Computed values

Calculations on a near-interface Ga dangling bond with three N back-bonds at SiO<sub>2</sub> on both polar faces of GaN (0.7 Å into the GaN from interface 1, the Ga face, (0001), of GaN against SiO2, total charge 0, reaction: among the atoms of Ga-H + HCl, a step that breaks Ga-H and O-H and forms Ga-Cl and H-H) with HSE06 hybrid DFT (remark: one path at one site in one model; not checked against measurements) yield an initial-state energy relative to the isolated neutral passivated site and gas-phase HCl of -0.20 eV and a FS energy vs. lone neutral passivated center and HCl(g) of -0.29 eV.